MgAgZn$_{4}$ [F$\bar{4}$3m]; r²SCAN; imaginary part of the dielectric constant due to interband transitions at 3 eV 15; imaginary part of the dielectric constant due to interband transitions at 5 eV 2.6
Zr$_{9}$Al$_{4}$O$_{3}$ [P6$_{3}$/mmc]; r²SCAN; imaginary part of the dielectric constant due to interband transitions at 0.5 eV 42; imaginary part of the dielectric constant due to interband transitions at 0.75 eV 42; imaginary part of the dielectric constant due to interband transitions at 1 eV 33; imaginary part of the dielectric constant due to interband transitions at 1.25 eV 30; imaginary part of the dielectric constant due to interband transitions at 1.5 eV 28; imaginary part of the dielectric constant due to interband transitions at 2 eV 22
ScMgZn6 [Amm2]; r²SCAN; imaginary part of the dielectric constant due to interband transitions at 3 eV 14; imaginary part of the dielectric constant due to interband transitions at 5 eV 5.1
Ca3RhIn3Sn2 [P-62m]; r²SCAN; imaginary part of the dielectric constant due to interband transitions at 3 eV 13; imaginary part of the dielectric constant due to interband transitions at 5 eV 5.4
W2RhIr9 [P4/mmm]; r²SCAN; imaginary part of the dielectric constant due to interband transitions at 3 eV 28; imaginary part of the dielectric constant due to interband transitions at 5 eV 11
Mg$_{5}$Al$_{2}$ [C2/m]; r²SCAN; imaginary part of the dielectric constant due to interband transitions at 3 eV 4.2; imaginary part of the dielectric constant due to interband transitions at 5 eV 0.86
MgHf$_{4}$InC$_{2}$ [P$\bar{6}$m2]; r²SCAN; imaginary part of the dielectric constant due to interband transitions at 3 eV 11; imaginary part of the dielectric constant due to interband transitions at 5 eV 8.8
Hf$_{3}$TiAl$_{8}$ [R3m]; r²SCAN; imaginary part of the dielectric constant due to interband transitions at 0.5 eV 68; imaginary part of the dielectric constant due to interband transitions at 0.75 eV 46; imaginary part of the dielectric constant due to interband transitions at 1 eV 33; imaginary part of the dielectric constant due to interband transitions at 1.25 eV 32; imaginary part of the dielectric constant due to interband transitions at 1.5 eV 32; imaginary part of the dielectric constant due to interband transitions at 2 eV 33
Nb$_{6}$NiAl$_{2}$ [P$\bar{6}$2m]; r²SCAN; imaginary part of the dielectric constant due to interband transitions at 0.5 eV 52; imaginary part of the dielectric constant due to interband transitions at 0.75 eV 49; imaginary part of the dielectric constant due to interband transitions at 1 eV 49; imaginary part of the dielectric constant due to interband transitions at 1.25 eV 40; imaginary part of the dielectric constant due to interband transitions at 1.5 eV 36; imaginary part of the dielectric constant due to interband transitions at 2 eV 29
Y2MgNi2 [P4/mbm]; r²SCAN; imaginary part of the dielectric constant due to interband transitions at 3 eV 11; imaginary part of the dielectric constant due to interband transitions at 5 eV 3.9
Pd$_{3}$Ag$_{4}$Au$_{4}$ [Amm2]; r²SCAN; imaginary part of the dielectric constant due to interband transitions at 0.5 eV 91; imaginary part of the dielectric constant due to interband transitions at 0.75 eV 47; imaginary part of the dielectric constant due to interband transitions at 1 eV 24; imaginary part of the dielectric constant due to interband transitions at 1.25 eV 17; imaginary part of the dielectric constant due to interband transitions at 1.5 eV 16; imaginary part of the dielectric constant due to interband transitions at 2 eV 14
GdNi [Cmcm]; r²SCAN; imaginary part of the dielectric constant due to interband transitions at 3 eV 13; imaginary part of the dielectric constant due to interband transitions at 5 eV 5.9